GGA-PBE predicts that wurtzite silicon carbide (wurtzite starting geometry) has an energy relative to the R3m structure of 3.28 meV/atom.